Q: What does RPBE//rev-vdW-DF2 give for the reaction Me-amd* + H2O* → HMe-amd* + OH* on Ru(10-11) (HMe-amd: N,N'-dimethylacetamidine, Me-amd: N,N'-dimethylacetamidinate)?
A: The E_TS − E_IS, with the reactants adsorbed separately as the initial state is 0.59 eV.

Q: What does optB88-vdW//rev-vdW-DF2 give for the reaction Ir(Cp)* + O* → Ir(cyclo[CCHCHCHCH])* + OH* on Ir(211) (remark: the same calculation in rev-vdW-DF2 missed its lab check)?
A: The E_TS − E_IS, with the reactants adsorbed separately as the initial state is 1.22 eV.